## ErTeI (#59), temperature: 300, carriers: holes, doping: 19
AMSET in r²SCAN with spin-orbit coupling results
AMSET thermopower at 300 K for 10¹⁹ cm⁻³ hole doping: 228 uV/K

## LaInI4 (C2/m)
AMSET (r²SCAN's bands fitted to HSE06's, with spin-orbit coupling) results
AMSET thermopower at 300 K for 10¹⁹ cm⁻³ hole doping: 275 uV/K
1/τ_POP (holes, pure crystal, 300 K): 313.9 per ps
POP share of the total hole scattering rate at 300 K (pure crystal): 90 %

## CaLaReH6 (#216), temperature: 300, bands: hse06, carriers: holes, doping: 19
AMSET without the carriers' screening of phonons (r²SCAN's bands fitted to HSE06's, with spin-orbit coupling) results
AMSET thermopower at 300 K for 10¹⁹ cm⁻³ hole doping: 394 uV/K
AMSET-calculated p-type power factor maximized over carrier concentration at 300 K: 1.9 μW/(cm K²)
ZT_max (p-type, T = 300 K, κ_ph assumed): 0.05

## AlPN2 (#9), temperature: 300, bands: hse06, carriers: holes, doping: 19
AMSET (r²SCAN's bands fitted to HSE06's, with spin-orbit coupling) results
AMSET thermopower at 300 K for 10¹⁹ cm⁻³ hole doping: 257 uV/K
AMSET-calculated p-type power factor maximized over carrier concentration at 300 K: 7.0 μW/(cm K²)
ZT_max (p-type, T = 300 K, κ_ph assumed): 0.19

## Pb2ScSbO6 (lead scandium antimonate) (#146), temperature: 300, carriers: holes, doping: 19
AMSET in r²SCAN with spin-orbit coupling results
AMSET thermopower at 300 K for 10¹⁹ cm⁻³ hole doping: 362 uV/K

## gamma-P3N5 (Imm2)
AMSET (r²SCAN's bands fitted to HSE06's, with spin-orbit coupling) results
AMSET thermopower at 300 K for 10¹⁹ cm⁻³ hole doping: 431 uV/K
1/τ_POP (holes, pure crystal, 300 K): 8.0 per ps

## Li6BeO4 (#63), temperature: 300, bands: hse06, carriers: holes, doping: 19
AMSET (r²SCAN's bands fitted to HSE06's, with spin-orbit coupling) results
AMSET thermopower at 300 K for 10¹⁹ cm⁻³ hole doping: 441 uV/K
AMSET-calculated p-type power factor maximized over carrier concentration at 300 K: 27.6 μW/(cm K²)
ZT_max (p-type, T = 300 K, κ_ph assumed): 0.45

## Cu3TaPdTe4 (P-43m), temperature: 300, bands: hse06, carriers: holes, doping: 19
AMSET (r²SCAN's bands fitted to HSE06's, with spin-orbit coupling) results
AMSET thermopower at 300 K for 10¹⁹ cm⁻³ hole doping: 383 uV/K
AMSET-calculated p-type power factor maximized over carrier concentration at 300 K: 65.4 μW/(cm K²)
ZT_max (p-type, T = 300 K, κ_ph assumed): 1.17

## B3 beryllium telluride, temperature: 300, carriers: holes, doping: 19
AMSET in r²SCAN with spin-orbit coupling results
AMSET thermopower at 300 K for 10¹⁹ cm⁻³ hole doping: 249 uV/K

## NaAsTe2 (#166), temperature: 300, carriers: holes, doping: 19
AMSET in r²SCAN with spin-orbit coupling results
AMSET thermopower at 300 K for 10¹⁹ cm⁻³ hole doping: 429 uV/K

## InGa2AsTe3 (Cm), temperature: 300, bands: hse06, carriers: holes, doping: 19
AMSET without the carriers' screening of phonons (r²SCAN's bands fitted to HSE06's, with spin-orbit coupling) results
AMSET thermopower at 300 K for 10¹⁹ cm⁻³ hole doping: 289 uV/K

## KSbTe2 (#166), temperature: 300, carriers: holes, doping: 19
AMSET in r²SCAN with spin-orbit coupling results
AMSET thermopower at 300 K for 10¹⁹ cm⁻³ hole doping: 534 uV/K

## ZnAl2As4 (#4), temperature: 300, bands: hse06, carriers: holes, doping: 19
AMSET (r²SCAN's bands fitted to HSE06's, with spin-orbit coupling) results
AMSET thermopower at 300 K for 10¹⁹ cm⁻³ hole doping: 295 uV/K

## Li2Ca2Se3 (R-3m), temperature: 300, bands: hse06, carriers: holes, doping: 19
AMSET (r²SCAN's bands fitted to HSE06's, with spin-orbit coupling) results
AMSET thermopower at 300 K for 10¹⁹ cm⁻³ hole doping: 290 uV/K

## MgZnO2 (Pmc21), temperature: 300, bands: hse06, carriers: holes, doping: 19
AMSET (r²SCAN's bands fitted to HSE06's, with spin-orbit coupling) results
AMSET thermopower at 300 K for 10¹⁹ cm⁻³ hole doping: 498 uV/K
AMSET-calculated p-type power factor maximized over carrier concentration at 300 K: 22.7 μW/(cm K²)
ZT_max (p-type, T = 300 K, κ_ph assumed): 0.45

## YHS (#187), temperature: 300, bands: hse06, carriers: holes, doping: 19
AMSET (r²SCAN's bands fitted to HSE06's, with spin-orbit coupling) results
AMSET thermopower at 300 K for 10¹⁹ cm⁻³ hole doping: 153 uV/K
AMSET-calculated p-type power factor maximized over carrier concentration at 300 K: 7.5 μW/(cm K²)
ZT_max (p-type, T = 300 K, κ_ph assumed): 0.18